Calculations on CaWN₂ (P6₃/mmc) (temperature: 300) with r2SCAN yield a largest principal value of the r2SCAN BTE lattice thermal conductivity tensor at 300 K of 86.29 W/m-K, a Tr(κL)/3 of the isotopically pure material at 300 K (BTE, r2SCAN functional) of 76.99 W/m-K, a proportion of heat-carrying phonon scattering due to four-phonon interactions in an r2SCAN BTE calculation at 300 K of 2.9 %, a Λ50 at 300 K (phonon BTE, r2SCAN) of 114.0 nm, a κL along a at 300 K (BTE, r2SCAN) of 86.29 W/m-K and a lattice thermal cond. κ_latt ∥ b (T = 300 K, r2SCAN, Boltzmann eq.) of 86.29 W/m-K.
With r2SCAN+U, we obtain for Mn₆Ti₅Ge₇O₃₀ (P1̄) a bulk elastic modulus of 112 GPa.